{"formula": "initially clean Si(100)-p(2×2) (asymmetric dimers) with 0.8 HCl/nm² added", "case": "recoil ejection of H from the surface, PKA: H with 1 H–Si bond to the surface, depth from topmost atom: 0.49 Å, direction: outward normal, cell: 1.18 nm², temperature: 0 K", "xc": "r2SCAN", "remark": "on a coarse k-mesh that may miss the band edges", "theoretical bandgap (E_g) of the slab model before recoil momentum is imparted [eV]": 0.63}